Compound & Space group & Case & Method & Remark & Result \\
\hline
Cd5SeTe4 & Cm & - & DFT (r2SCAN) & - & lattice parameter along the a axis 7.928 Å; lattice parameter b 4.585 Å; unit cell dimension c 18.86 Å; volumetric mass density 5.634 g/cm³; ⟨d$_{NN}$⟩ 2.782 Å; average distance from Se to its 4 nearest neighbors 2.722 Å \\
YGa$_{2}$ & #191 & - & DFT (PBE) & - & DOS within ~0.2 eV of E$_{F}$ 0.429 states/eV per atom; mean magnitude of the group velocity on the Fermi surface 6.285 10⁵ m/s \\
TiWO$_{4}$ & #119 & (1 0 0) surface, film 5.8 angstroms in thickness & AM05 & doubtful: it includes the strain energy of another functional's geometry & surface energy σ 1.4 J/m^2 \\
ordered Sc$_{0.5}$Ga$_{0.5}$N & #156 & (11$\bar{2}$0) surface, film 8.4 angstroms in thickness & LAK & - & calculated bandgap 2.2 eV \\
GaAl$_{2}$B$_{2}$N$_{5}$ & #160 & silicon atom occupying a boron lattice site (Si$_\text{B}$) (site 2 of 2), 25% Si-doped & DFT (PBEsol) & doubtful & total spin moment m$_{s}$ of the cell 0.250 μ_B; largest atomic spin magnetic moment 0.049 μ_B \\
Ni$_{3}$Pd & #59 & - & DFT (PBE) & - & DOS within ~0.2 eV of E$_{F}$ 2.045 states/eV per atom; spin polarization ratio near the Fermi energy -82.58 %; largest atomic spin magnetic moment 0.715 μ_B \\
In$_{2}$NP & #160 & neutral hydrogen interstitial (H$_\text{i}$), 28-atom supercell, elemental reference states & PET-OMat-S (machine-learned potential) & - & E$_{form}$ -0.6 eV \\
MoSe$_{2}$ & - & two-dimensional crystal & HSE06@PBE & - & ionization potential 5.4 eV \\
OsSbSe & #14 & (0 1 0) surface, film 9.5 angstroms in thickness & SCAN & doubtful: it includes the strain energy of another functional's geometry & surface energy σ 1.2 J/m^2 \\
Cd2Hg2SeTe3 & R3m & - & Stillinger-Weber (force field) & - & atomic volume 32 Å^3/atom \\
MnFe & #123 & (1 0 1) surface, film 5.9 angstroms in thickness & WC & doubtful: it includes the strain energy of another functional's geometry & surface energy σ 3.2 J/m^2 \\
GaAl$_{2}$As$_{3}$ & #44 & (0 1 0) surface, film 12.1 angstroms in thickness & DFT (r2SCAN) & - & ionization potential 5.4 eV \\
HfZr$_{2}$N$_{3}$ & #164 & - & DFT (PBEsol) & - & DOS within ~0.4 eV of E$_{F}$ 0.317 states/eV per atom \\
Ga$_{4}$Sb$_{3}$Bi & #25 & - & DFT (PBEsol) & - & bulk modulus K 49 GPa \\
FeMnSSe & #160 & - & DFT (PBEsol) & - & atomic volume 14 Å^3/atom \\
BiSbS$_{3}$ & - & lead atom occupying a bismuth lattice site (Pb$_\text{Bi}$) in a sheet, on 1 of 4 sublattice sites & DFT (r2SCAN) & - & lattice parameter along the a axis 3.937 Å; lattice parameter b 7.054 Å; distance between the outermost atomic planes 6.590 Å; average distance from the dopant site to its 6 nearest neighbors 2.955 Å; per-atom area change ΔA/A$_{0}$ -1.953 % \\